DFT results

Within r2SCAN meta-GGA, intermetallic CaSn (100) (Cmcm, no. 63) is found to have a ΔE_H* (r2SCAN) of -0.91 eV.

Within r2SCAN meta-GGA, a (110)-oriented surface of niobium aluminum carbide (Nb₃Al₂C) (P4₁32, no. 213) is found to have a ΔE_H* (r2SCAN) of -1.04 eV.

Within r2SCAN meta-GGA, Ti₄In₂CN (101̄0) (P3̄m1, no. 164) (slab: large) is found to have a ΔE_H* (r2SCAN) of -0.61 eV.

The (110) surface of Rh3Te2 (Cmcm) was studied in r2SCAN meta-GGA, where its ΔE_H* (r2SCAN) equals -0.501 eV, its DFT-r2SCAN CO adsorption energy equals -1.80 eV and its atomic hydrogen adsorption energy minus CO adsorption energy from the r²SCAN meta-GGA equals 1.30 eV.

A (100)-oriented surface of vanadium ruthenium silicide (VRu₄Si₃) (P4/mmm, no. 123) was studied in r2SCAN meta-GGA, where its ΔE_H* (r2SCAN) equals -0.744 eV.

Within r2SCAN meta-GGA, a (111)-oriented surface of nickel antimonide (Ni₃Sb) (Pm3̄m, no. 221) (slab: large) is found to have a ΔE_H* (r2SCAN) of -0.76 eV, a DFT-r2SCAN CO adsorption energy of -1.879 eV and an atomic hydrogen adsorption energy minus CO adsorption energy from the r²SCAN meta-GGA of 1.12 eV.

The (10-1) surface of HfZr2C2 (C2/c) was studied in r2SCAN meta-GGA, where its ΔE_H* (r2SCAN) equals -0.87 eV.

Within r2SCAN meta-GGA, a (011)-oriented surface of copper palladium oxide (CuPdO₂) (Pmmm, no. 47) (slab: large) is found to have a ΔE_H* (r2SCAN) of -0.821 eV.